DFT results

cubic Ba₂SrCoSe₆ (Fm3̄m) by HSE -> density of states within about 0.2 eV of the Fermi level 0.655 states/eV per atom, spin polarisation near the Fermi level -37.21 %, largest spin moment on one atom 0.172 μB
Ti4Mn3Pd (P4/mmm) by GGA-PBEsol -> density of states within about 0.2 eV of the Fermi level 0.696 states/eV per atom, spin polarisation near the Fermi level -22.17 %, largest spin moment on one atom 0.282 μB
monoclinic TiMo₂Si₃Ge₃ (C2), uniaxially strained by +2.4% along [010] by r²SCAN -> density of states within about 0.2 eV of the Fermi level 0.334 states/eV per atom, energy relative to the unstrained cell 7.228 meV/atom, uniaxial stress, positive in tension 6.480 GPa
B2 CoFe (Pm-3m) by SCAN -> density of states within about 0.2 eV of the Fermi level 0.405 states/eV per atom, mean Fermi velocity 5.952 10⁵ m/s, spin polarisation near the Fermi level -35.67 %, largest spin moment on one atom 2.983 μB [experiment: ordered moment = 2.9 μB (for Fe)]
tetragonal Mg₅Zr₄ (I4/mmm), (110) in-plane biaxial strain of +2% by TASK -> density of states within about 0.2 eV of the Fermi level 0.526 states/eV per atom
Co2MnPd (P4/nmm) by MS1 -> density of states within about 0.2 eV of the Fermi level 0.911 states/eV per atom, spin polarisation near the Fermi level 17.03 %, largest spin moment on one atom 2.657 μB
FeNi5 (Cmmm) by GGA-PBEsol -> density of states within about 0.2 eV of the Fermi level 0.961 states/eV per atom, spin polarisation near the Fermi level -68.71 %, largest spin moment on one atom 2.766 μB, magnetocrystalline anisotropy (positive for an easy axis) -0.021 meV/atom, magnetocrystalline anisotropy per volume (positive for an easy axis) -0.315 MJ/m³, orbital moment of the most magnetic element 0.051 μB
hexagonal Al (P6/mmm) by GGA-PBEsol -> density of states within about 0.2 eV of the Fermi level 0.420 states/eV per atom, mean Fermi velocity 14.57 10⁵ m/s, elastic constant C11 101.6 GPa, elastic constant C12 75.62 GPa, elastic constant C13 38.07 GPa, elastic constant C33 140.9 GPa